DFT results

| formula | case | method | E_vac − E_VBM [eV] | measured |
|---|---|---|---|---|
| table salt(110) surface | 14.1 Å slab | PBE+rVV10L | 6.26 | NaCl (Fm-3m): ionisation energy 8.54 eV (photoelectric threshold) |